Calculated properties

| Formula | System | Functional | Remark | Result |
|---|---|---|---|---|
| amorphous In-Ga oxide (In:Ga = 2:1) | O atom (neighbours Ga at 1.84 Å (which has 4 O), In at 2.10 Å (5 O), In at 2.11 Å (5 O)), defect-free, quenched sample 8, 1 eV broadening, energy scale calibrated to ZnO's measured peak | r2SCAN with a full core hole | not checked against measurements; a learned potential made the glass | maximum cross-section σ_max of the 1st of 2 O K-edge absorption peaks 1.01 Mb; maximum cross-section σ_max of O K-edge absorption peak 2 of 2 0.93 Mb |
| single Ca atom on freestanding monolayer 1H-MoSe₂ with one Mo and its six coordinating Se atoms removed | - | RPBE on r2SCAN+rVV10 geometries | not checked against measurements; the empty opening is metastable; assumes that the spin changes freely; leaving the opening costs more | ΔE‡ for passage through the sheet, relative to the landing site 0.25 eV |
| non-crystalline In₂O₃ | one H2 molecule | r2SCAN on r2SCAN+rVV10 geometries | not checked against measurements; a learned potential made the glass; for the intact gas, which may also react with the glass; in some cells a lower path may be missing, or the barrier is only a lower bound for its path | median E_a for permeation (highest transition state on the easiest route through the glass vs. the free gas, n = 5 cells) 2.15 eV; median diffusion barrier over 5 cells (highest point on the lowest-barrier path through the glass, relative to the lowest-energy site) 1.84 eV |
| amorphous In-Ga-Zn-O (In:Ga:Zn = 3:1:1) | Ga atom (bonded to 4 O; 3.92 Å from the defect) at an O vacancy (charge +2; the missing O was bonded to 4 In; nearest metals In at 2.2 Å, In at 2.5 Å, In at 2.6 Å, In at 2.7 Å and In at 3.1 Å) | LAK on r2SCAN geometries | such values missed their lab check; a learned potential made the glass | nuclear quadrupole coupling constant C_Q of ⁷¹Ga -12.0 MHz |
| a single Ge adatom on W(211) | - | transition-state theory on r2SCAN+rVV10 with PBEsol's prefactor | this method missed its lab check on barriers; the program warned about an electronic state; the slab's magnetism may be an artefact | site-to-site jump frequency per path along the easiest direction at 25 °C 5700 s⁻¹; site-to-site jump frequency per path along the easiest direction at 100 °C 310000 s⁻¹; site-to-site jump frequency per path along the easiest direction at 250 °C 3.1e+07 s⁻¹; site-to-site jump frequency per path along the easiest direction at 400 °C 3.9e+08 s⁻¹ |
| Si2N2O | recoiling N atom, sinoite structure, axes c < b < a, bonded to 3 Si, 200-atom cell at 0 K, kicked about 3° off the line of one of its bonds, away from that neighbour, 60° from pointing at a bonded neighbour, 14° from the c axis, on a line that passes 1.1 Å from the N atom 2.5 Å ahead | r2SCAN molecular dynamics | this method missed its lab check in oxides; from the kinematics of one head-on collision with a free atom | threshold H ion energy for any lasting displacement damage 59.9 eV; threshold He ion energy for any lasting displacement damage 21.7 eV; threshold B ion energy for any lasting displacement damage 15.3 eV; threshold F ion energy for any lasting displacement damage 15.4 eV; threshold Ar ion energy for any lasting displacement damage 19.5 eV; threshold As ion energy for any lasting displacement damage 28.3 eV |
| α-cristobalite SiO₂(101) surface with 4.9 single silanol groups/nm² | reaction OH* + NH3 → NH2* + H2O (surface group's replacement), in-plane supercell area of 1.63 nm² | HSE06-D3(BJ)//r2SCAN+rVV10 with a ωB97M-V cluster correction | not checked against measurements | binding energy of the reactant to the surface (negative if bound) -0.70 eV; reaction energy from separated reactants to separated products 0.42 eV; reaction energy from isolated reactants to adsorbed products (before desorption) -0.26 eV; desorption energy E_des of the gaseous product 0.68 eV |
| bare monoclinic ZrO2(-111) | ordered monolayer of the thiol C12H23F3S (R-SH → RS* + H*, R = 12,12,12-trifluorododecyl, H* on a surface anion) | r2SCAN+rVV10 on rev-vdW-DF2 geometries | not checked against measurements; a small difference, which magnifies errors; at one density or more, protons moved, so the layer isn't quite the equation's product | incremental reaction energy per added molecule (2.25 → 4.51 nm⁻², negative if exothermic) -1.4 eV |